Computed values

At the r2SCAN+rVV10 level, the triclinic SnCu<sub>2</sub>CaGeTe<sub>4</sub>(010) surface (P1) shows a surface energy γ of 0.45 J/m².

At the r²SCAN level, orthorhombic ZrHf<sub>4</sub>N<sub>6</sub> (Cmcm) shows a ΔH<sub>f</sub> of -1.88 eV/atom.

At the HSEsol level, cubic GaAs shows a calculated E<sub>g</sub>^dir of 1.42 eV, a calculated fundamental gap including spin–orbit effects of 1.30 eV, a theoretical density of 5.39 g/cm^3 and a signed distance to the hull of all other phases (positive above) of -450 meV/atom. In experiments on it, the band gap is 1.43 eV (sphalerite, at Γ), the band gap is 1.4 eV (zincblende) and the density is 5.3165 g/cm³ (300 K).

At the HSE level, Cd2In4Sn2AsP7 (Cm) (temperature: 300) shows a largest eigenvalue of the κ<sub>l</sub> tensor at 300 K (HSE06 + BTE) of 26.63 W m-1 K-1, an average lattice thermal conductivity without isotope scattering at 300 K from the Boltzmann transport equation using HSE06 of 26.00 W m-1 K-1, a τ<sub>4ph</sub>⁻¹/τ<sub>tot</sub>⁻¹ for heat-carrying phonons at T = 300 K (HSE06, Boltzmann equation) of 17.9 %, a MFP below which phonons contribute 50% of κ<sub>lat</sub> at 300 K (HSE06, BTE) of 473.4 nm, an a-axis lattice thermal conductivity at 300 K (BTE, HSE06) of 26.01 W m-1 K-1 and a b-axis lattice thermal conductivity at 300 K (HSE06, phonon BTE) of 24.27 W m-1 K-1.

At the an independent-particle absorption spectrum (r2SCAN+rVV10, shifted to HSE06's gap) level, monoclinic SnHg<sub>2</sub>S<sub>2</sub>Br<sub>2</sub> (P2<sub>1</sub>/c) shows a calculated optical absorption edge minus bandgap of 0.26 eV, a birefringence Δn at 589 nm of 0.088 and a n(589 nm) of 2.66.

At the GGA-PBEsol level, trigonal YK<sub>2</sub>O<sub>2</sub> (P-3m1) shows an intrinsic resistivity at 300 K of 3.4 uOhm cm.

According to HSE, Bi6O6TeBr4 (Amm2) has a net magnetic moment μ of 0.00 Bohr magnetons per atom.

At the r²SCAN level, the cubic Pd<sub>3</sub>NiO<sub>8</sub>(111) surface (P4<sub>3</sub>32) (no spin) (remark: may be polar) shows a surface energy γ of 1.59 J/m².

According to r2SCAN+U, rhombohedral MnCdBi<sub>2</sub>O<sub>6</sub> (R3) (remark: the magnetic order is undecided) has a highest magnetic moment on any atom of 2.67 μB, a magnetic polarization J of 0.26 T and an energetic preference for ferromagnetism over the lowest-lying alternative ordering of 0.0 meV per magnetic atom.

At the HSE level, monoclinic As<sub>2</sub>SeS<sub>2</sub> (P2<sub>1</sub>/c) shows a calculated E<sub>g</sub>^dir of 1.92 eV.

According to r²SCAN, the (101) surface of D022 TaAl3 (I4/mmm) has a surface energy γ of 2.04 J/m².

According to r²SCAN, tetragonal TiSc<sub>4</sub>N<sub>5</sub> (I4/m) (spin-orbit: if heavy) has a r2SCAN resistivity of a square wire of width 8 nm at 300 K, including any spin-orbit correction of 39.2 uOhm cm.

According to r²SCAN, the MgCu2-type Mo<sub>2</sub>Hf(211) surface has a WF of 3.89 eV.

At the r²SCAN level, rhombohedral Hf<sub>6</sub>InN<sub>4</sub> (R-3m) shows an electrical resistivity due to phonon scattering at 300 K in the direction of highest conductivity, calculated with r²SCAN of 38.18 uOhm cm, a r2SCAN electrical resistivity anisotropy ratio (max/min) of 1.57, a phonon-limited resistivity at 77 K from the Ziman formula (r2SCAN) of 6.09 uOhm cm, a temperature coefficient of the phonon-limited resistivity at 300 K in r2SCAN of 0.397 % per K, a r2SCAN Drude scattering time τ at 300 K of 11.7 fs and a ħω_p (r²SCAN) of 3.10 eV.

According to r²SCAN, monoclinic AlSrGeBO<sub>6</sub> (P2<sub>1</sub>/c) has a theoretical density of 4.74 g/cm^3, a signed distance to the hull of all other phases (positive above) of 100 meV/atom and an E<sub>coh</sub> of 5.92 eV/atom.

At the r²SCAN level, 1:2 ordered perovskite Ta<sub>2</sub>ZnBa<sub>3</sub>O<sub>9</sub> shows a compression modulus of 152 GPa.